DFT results

DFT (PBEsol) predicts that Sb2ScAlO6 [No. 160] (+1.5% [1-100]/[0001] shear strain) (remark: without LO-TO splitting) has a top zone-centre optical mode of 745 cm^-1.